Computed values

Task: estimate the DFT (r2SCAN) result for Pt2Si (space group I4/mmm).
Answer: mean CLTE (1000 K) 8.9 ppm/°C and mean CLTE (1300 K) 9.0 ppm/°C